{"formula": "niobium-doped 2H-MoTe2 (P63/mmc) at a doping concentration of 1.6×10²¹ cm⁻³ (12.5% of Mo sites)", "case": "layered bulk, periodic dopants (q = 0), undoped r2SCAN+rVV10 cell, w/o SOC", "xc": "LAK on r2SCAN+rVV10 geometries", "remark": "not checked against measurements", "change in VBM energy due to doping, with the host atom cores as reference [eV]": 0.142, "spectral weight PKm(k) of the valence band edge state [%]": 94, "fraction of the valence band edge state on niobium [%]": 8.4, "valence band edge spin splitting (minority minus majority) [eV]": 0.023, "change in CBM energy due to doping, with the host atom cores as reference [eV]": 0.080, "conduction-band-edge spectral weight after doping [%]": 94}
{"formula": "indium gallium zinc oxide (ZnInGaO4)", "sg": "R3m", "case": "substitutional B on the Ga site, ordered structure, charge state +2, off-center B, free-carrier scattering neglected, directionally averaged", "xc": "PBEsol (partly with r2SCAN force constants) + T-matrix and Boltzmann transport", "remark": "the same calculation in r2SCAN missed its lab check on dopants that give free carriers; the defect's scattering is probably a little low; the real, disordered material conducts heat much less well", "lattice thermal conductivity κL (300 K, 1e17 defects/cm³) [W/mK]": 23.2, "lattice thermal conductivity κL (300 K, 1e18 defects/cm³) [W/mK]": 23.1, "lattice thermal conductivity κl (300 K, 1e19 defects/cm³) [W/mK]": 21.7, "phononic thermal conductivity at 300 K with 1 × 10²⁰ defects per cubic centimeter [W/mK]": 15.7, "lattice thermal conductivity (LTC) with 1 × 10^21 defects/cm^3 at T = 300 K [W/mK]": 7.33}
{"formula": "Si0.5Ge0.5(100) (2×1) reconstruction with one F on each atom of the dimers", "case": "etch step F2(g) → F (on a further Ge) + F (on a further Si), with the surface's Ge-Si parted (the first reaction of F2 near the Si-Ge back bond of (*Ge)SiF3; once the site has reacted with 2 F2), at a site where one Ge atom starts bonded to Si at 2.36, Ge at 2.43, Ge at 2.44, Ge at 2.45 Å, 1.22 nm² cell", "xc": "HSE06-D3(BJ)//r2SCAN+rVV10", "remark": "not checked against measurements; one random arrangement of the alloy", "E_ads before reaction (negative = bound) [eV]": -0.04, "energy of the product relative to the separated reactants [eV]": -7.36}
{"formula": "intermediate in the gas-phase ligand-exchange reaction MoCl4 + BH3 → MoHCl3 + BH2Cl", "case": "multiplicity = 3, bonds present: both old and new", "xc": "ωB97M-V//ωB97X-D3(BJ)", "remark": "not checked against measurements", "298 K enthalpy referenced to the isolated reactants [kJ/mol]": -67.7}
{"formula": "amorphous In-Ga-Zn-O (In:Ga:Zn = 4:2:3)", "case": "Ga atom (bonded to 4 O; 3.22 Å from the defect) at interstitial H (charge -1; as a hydroxyl; nearest metals Zn at 2.3 Å, Ga at 2.5 Å, Zn at 2.6 Å, In at 2.8 Å and Zn at 2.9 Å)", "xc": "r2SCAN meta-GGA", "remark": "such values missed their lab check; a learned potential made the glass; it may ionize in a larger cell; metals trap two of the electrons, and in HSE06 such forms are almost never as stable as charge +1; includes a lasting rearrangement of the glass", "quadrupole interaction constant C_Q of the ⁷¹Ga nucleus [MHz]": 10.0, "electric-field-gradient (EFG) asymmetry η": 0.87}
{"formula": "*CH2CHO → *CH2CO + *H over Mo(110)", "xc": "harmonic transition-state theory on RPBE//rev-vdW-DF2", "log10 of the forward rate coefficient in s⁻¹ at 200 °C": 8.4, "log10 of the forward rate coefficient in s⁻¹ at 300 °C": 9.3, "log10 of the forward rate coefficient in s⁻¹ at 400 °C": 9.9, "log10 kb (s⁻¹ per site, unit coverages) at 300 °C": 5.7}
{"formula": "a-SiO2 with OH coverage of 4.1 nm⁻²", "case": "N atom (bonded to 2 C and Al) of intact adsorbed Al(NMe2)3, adsorbed at an areal density of 0.69/nm²", "xc": "r2SCAN on r2SCAN+rVV10 geometries", "remark": "one small patch, and a learned potential made the glass; the surface is metastable, as it has a lower form; at best metastable, as a reacted form is lower", "Bader charge on N in the ground state [e]": -1.54, "q_Bader(N) with the core hole (hole charge included) [e]": -1.30, "change in adsorbate Bader electron population from the ground state to the core-hole state (overestimates electron transfer)": 0.09}
{"formula": "vacancy on the Mo sublattice paired with a neighbouring H adatom in free-standing monolayer 2H-MoS2", "xc": "rev-vdW-DF2", "remark": "not checked against measurements", "formation energy when neutral (from H2 gas and bcc Mo) [eV]": 6.55}
{"formula": "silicon (100)-(2×1) surface with one OH group and one hydrogen atom per dimer and the groups lined up on one side of the row", "case": "band of the C-H stretch of CH2 bonded to C and N (the lower in wavenumber of 2 such; one mode per cell) at the reacting site after the step O-H* + Hf(NEtMe)4 → O-Hf(NEtMe)3* + HNEtMe, 1.2 nm² surface cell", "xc": "DFT (PBEsol)", "remark": "not checked against measurements; the product may have lower forms; rough, from few k-points", "IR intensity per cell summed over both in-plane directions [km/mol]": 66}
{"formula": "clean W(110)", "case": "ordered monolayer of the carboxylic acid C12H24O3 (R-COOH → RCOO* + ½ H2, R = 11-hydroxyundecyl), Γ = 4.72 molecules nm⁻², 1/cell", "xc": "rev-vdW-DF2", "remark": "not checked against measurements", "energy change per molecule on reaction of the gas with the uncoated surface (negative if energy is released) [eV]": -3.12, "area-normalised energy of reaction between the uncoated substrate and the vapour (negative when exothermic) [eV/nm²]": -14.7, "work function of the bare surface [eV]": 5.07}
{"formula": "WCl6 adsorbed on amorphous HfO2 with 6.7 OH per nm²", "case": "coverage 0.84 per nm², intact", "xc": "HSE06-D3//r2SCAN+rVV10", "remark": "not checked against measurements; one small patch, and a learned potential made the glass; at best metastable, as a reacted form is lower in r2SCAN+rVV10; a bond of the surface opens", "adsorption energy (negative if bound) [eV]": -1.77}
{"formula": "H-terminated 4H-SiC(0001) (one H per surface Si atom)", "case": "band of the Hf-Cl stretch of Cl bonded to Hf (mixed with the motion of the slab's own bonds; 2 modes per cell) at the reacting site after the step Si-H* + HfCl4 → Si-HfCl3* + HCl, 1.0 nm² surface cell", "xc": "r2SCAN+rVV10", "remark": "the product may have lower forms; less sure, as it couples to atoms that were held", "lower end of the band's harmonic frequency range [cm⁻¹]": 366, "maximum harmonic wavenumber among the band's modes [cm⁻¹]": 399, "harmonic frequency ω seen with the IR field perpendicular to the surface plane [cm⁻¹]": 388, "ν̃_harm for in-plane polarised light [cm⁻¹]": 372}
{"formula": "Hhfac adsorbed on Cu(111)", "case": "Hhfac: hexafluoroacetylacetone (enol)", "xc": "rev-vdW-DF2", "ΔE_ZPE upon adsorption [eV]": 0.01, "net Bader charge of the adsorbate [e]": -0.11, "adsorption-induced work function shift Δφ for a surface area of 1.41 nm² per adsorbate [eV]": -0.07, "highest adsorbate normal-mode frequency (harmonic approximation) [cm⁻¹]": 3151}
{"formula": "a free-standing (-111) film of 3 cation layers cut from monoclinic (P21/c) ZrO2", "case": "with 4 × (O replaced by 2 F) on each face per 44 Å² cell", "xc": "HSE06 on r2SCAN+rVV10 geometries", "remark": "not checked against measurements; the k-mesh can miss a band edge", "two-surface average ionization energy (IE) [eV]": 10.81, "EA (average of both surfaces) [eV]": 4.92, "calculated electronic band gap (counting any surface states) [eV]": 5.89}
{"formula": "inward H diffusion at stepped Ir(211)", "case": "9.6 H/nm² (7/cell), weakest-bound adatom, surface → subsurface (≤ 2.15 Å deep), most stable site of each, rest on the surface", "xc": "BEEF-vdW on rescaled rev-vdW-DF2 geometries", "remark": "not checked against measurements", "overall activation energy (no ZPE) [eV]": 1.30}
{"formula": "Zn/Ta co-substituted wurtzite AlN with cation-site fractions of 16.7% Zn and 8.33% Ta", "case": "σ = 0, monodomain, single SQS configuration, Al36Zn8Ta4N48", "xc": "r2SCAN+rVV10", "remark": "this method missed its lab check", "piezoelectric tensor component d33 [pm/V]": 6.6, "piezoelectric tensor component d31 [pm/V]": -2.6, "piezoelectric tensor component d15 [pm/V]": -2.7, "d33,f piezo coefficient of a clamped thin film (c-axis direction) [pm/V]": 4.79}
{"formula": "freestanding (100)-oriented monoclinic Hf0.5Zr0.5O2 (P21/c) thin film with a thickness of 6 cation layers", "case": "alternating Hf and Zr planes, -3% biaxial strain, clean surfaces", "xc": "one-shot HSE06 on r2SCAN+rVV10 orbitals and geometries", "remark": "not checked against measurements", "E_surf (mean of both faces, relative to the equally strained crystal) [J/m^2]": 1.81, "formation energy from unstrained monoclinic (P21/c) bulk [meV per cation]": 565.4, "energy of the equally strained parent crystal relative to the unstrained bulk monoclinic (P21/c) phase [meV per cation]": 80.2}
{"formula": "O2 on beta-Si3N4 (0001) having 6.0 NH2/nm² plus 6.0 NH/nm²", "case": "coverage 0.67 × 10¹⁴ cm⁻², molecular state", "xc": "ωB97M-V//r2SCAN+rVV10", "remark": "not checked against measurements", "adsorption energy (negative if bound) [eV]": -0.12}
{"formula": "the reaction SiCl2CH3* → SiClCH3* + Cl* on Si-terminated Mo3Si(110)", "xc": "RPBE//rev-vdW-DF2", "forward barrier Ea,fwd, referenced to the adsorbed reactant [eV]": 0.39}
{"formula": "first transition state in the aqueous cleavage of the Hf-O bond of Hf(OH)3-OSi(OH)3 (a cluster model of a silicate of Hf) by HF", "case": "3 further explicit waters, etchant at 1 mol/L, a path on which the metal first binds the new group; at this point: Hf-F forms", "xc": "B3LYP-D4/C-PCM", "Hf–O(leaving group) distance [Å]": 2.005, "modulus of the imaginary frequency ωi [cm⁻¹]": 79, "forming Hf–F bond distance [Å]": 3.099, "∠(forming bond, bond to LG) [degrees]": 73}
{"formula": "amorphous Si4O5N2 network", "case": "one NH3 molecule, bottleneck geometry for a single cell: centre to nearest atom of the empty glass 2.03 Å, ring composition 7 Si, 3 N and 4 O, shortest guest–glass separation H···O 1.94 Å", "xc": "transition-state theory on r2SCAN+rVV10", "remark": "not checked against measurements; a learned potential made the glass; a lower path may be missing; uncertain by an order of magnitude or more; a real film may be far more permeable", "log10(P in mol/m/s/Pa) for the given cell, dilute-gas regime, 200 °C": -32.7, "log10(P in mol/m/s/Pa) for the given cell, dilute-gas regime, 400 °C": -27.6, "log10(P in mol/m/s/Pa) for the given cell, dilute-gas regime, 900 °C": -22.4}
{"formula": "dissociation of adsorbed MoNF4 into adsorbed MoF4 and N on Mo/N-terminated β-Mo2N(001)", "xc": "r2SCAN+rVV10//rev-vdW-DF2", "remark": "the same calculation in rev-vdW-DF2 missed its lab check; may include the slab's own magnetism", "forward barrier Ea,fwd, referenced to the adsorbed reactant [eV]": 1.46}
{"formula": "Cu2O(100) slab with 5.6 bridge-bonded OH per nm² (native Cu oxide model)", "case": "H2 adsorbed, surface cell area 1.43 nm²", "xc": "optB88-vdW//r2SCAN+rVV10", "remark": "not checked against measurements", "energy of molecular adsorption, with negative values meaning bound [eV]": -0.09}
{"formula": "gaseous ZrCl3(OiPr)⁺", "case": "doublet, cation of: trichloro(isopropoxo)zirconium", "xc": "ωB97X-D3(BJ)", "centre-to-ligand Zr–Cl distance [Å]": 2.283, "internuclear separation R(Zr–O) [Å]": 2.077, "minimum bond angle θ(Cl–Zr–Cl) [degrees]": 112, "widest Cl–Zr–Cl angle [degrees]": 114, "θ_min(Cl–Zr–O) [degrees]": 101, "max. bond angle Cl-Zr-O [degrees]": 110}
{"formula": "gas-phase reaction Al(CH3CH(CH3)O)(CH3)2 + cyclo[OSiH2OSiH2OSiH2OSiH2] → Al(OSiH2OSiH2OSiH2OSiH2CH3)(CH3CH(CH3)O)(CH3)", "case": "second reactant: a molecular model of a siloxane ring of four Si; surface modeled: silica", "xc": "ωB97M-V//ωB97X-D3(BJ)", "remark": "not checked against measurements", "enthalpy barrier at 298 K with respect to the free reactants on the singlet potential energy surface [kJ/mol]": 16.2}
{"formula": "(11-20) slab in vacuum with 10 cation layers cleaved from bulk wurtzite ZnO (space group P6_3mc)", "case": "after adsorption of 1 NH3 per 29 Å² on each of the two surfaces", "xc": "r2SCAN+rVV10", "remark": "not checked against measurements; sensitive to the arrangement of H", "magnitude of the vacuum-level offset between the two faces [eV]": 0.00, "ionization potential change ΔI compared with the bare slab (bulk valence band top to vacuum level, both faces averaged) [eV]": -1.94}
{"formula": "SiBr4 on Si-terminated NbSi2(10-12)", "xc": "optB88-vdW//rev-vdW-DF2", "remark": "the same calculation in rev-vdW-DF2 missed its lab check", "adsorption energy E_ads (negative = bound) [eV]": -0.63, "formation energy taking HBr(g), SiH4(g) and H2(g) as reference states [eV]": -3.72}
{"formula": "1H-WS2 monolayer, free-standing, with two side-by-side S vacancies in the upper S plane and one Mo atom", "case": "landing site when arriving from above", "xc": "r2SCAN+rVV10", "QB(Mo) [e]": 0.51, "Hirshfeld spin moment of Mo [Bohr magnetons]": 1.49, "total spin magnetic moment [Bohr magnetons]": 2, "shortest Mo-W distance [Å]": 2.49, "shortest Mo-S distance [Å]": 2.57}
{"formula": "oxygen interstitial defect in a-In-Ga-O, In/Ga = 3/1", "case": "at a site where it rests at charge 0 as a peroxide ion, with O bonded to Ga at 2.03 Å, Ga at 2.03 Å, In at 2.22 Å, and O bonded to In at 2.25 Å, In at 2.29 Å, Fermi level at the conduction band minimum, against ½O2", "xc": "HISS", "remark": "a learned potential made the glass; not checked against measurements, and a related check on crystals missed; one site in one model", "ΔEf (charge 0) [eV]": 0.81, "ΔEf (charge -2) [eV]": -1.70}
{"formula": "the gas-phase abstraction Ru(EtCp)2 + OH → Ru(cyclo[C(CH2CH2)CHCHCHCH])(EtCp) + H2O", "xc": "ωB97M-V//ωB97X-D3(BJ)", "Eckart-barrier tunneling enhancement factor at the highest saddle point at 100 °C": 1, "Eckart-barrier tunneling enhancement factor at the highest saddle point at 200 °C": 1, "Eckart-barrier tunneling enhancement factor at the highest saddle point at 300 °C": 1, "Eckart-barrier tunneling enhancement factor at the highest saddle point at 400 °C": 1}
{"formula": "gas-phase reaction Si(CH3)3(N(CH3)2) + HOSiH2OSiH2OH → Si(CH3)3(OSiH2OSiH2OH) + HN(CH3)2", "case": "second reactant: a molecular model of a pair of neighbouring silanols; surface modeled: silica", "xc": "transition-state theory with Eckart tunneling on PBE0-D3(BJ)//ωB97X-D3(BJ)", "remark": "not checked against measurements; a proton relay through the neighboring OH wasn't searched, and can be far lower; part of the path wasn't followed, so the barrier may be higher", "log10 of the high-pressure-limit rate constant (cm³ molecule⁻¹ s⁻¹) at 100 °C": -20.9, "log10 of the high-pressure-limit rate constant (cm³ molecule⁻¹ s⁻¹) at 200 °C": -20.2, "log10 of the high-pressure-limit rate constant (cm³ molecule⁻¹ s⁻¹) at 300 °C": -19.8, "log10 of the high-pressure-limit rate constant (cm³ molecule⁻¹ s⁻¹) at 400 °C": -19.4}
{"formula": "m-phase HfO2 (P21/c), W dopant at 6.25% of cation sites, compensating cation vacancies at 3.12% of cation sites", "case": "zero pressure, one Hf29W2O64 SQS", "xc": "r2SCAN+rVV10", "β [degrees]": 99.3, "cell volume normalized per cation site [Å^3]": 33.91}